First-principles data

[r2SCAN] self-diffusion along the Σ9 (221)[1-10] symmetric tilt GB in fcc Al (remark: this method missed its lab check): diffusion barrier of the Al vacancy along [1-10] = 0.37 eV, diffusion barrier of the Al vacancy along [11-4] = 0.37 eV, Al SIA migration energy along [1-10] = 0.37 eV, Al SIA migration energy along [11-4] = 0.45 eV